DFT results

We ran WC on a two-dimensional structure of ordered Bi$_{2}$Te$_{1.5}$Se$_{1.5}$ (under an in-plane biaxial strain of +1.5%) and found that its hole mass (harmonic mean over directions) is 1.606 m_e.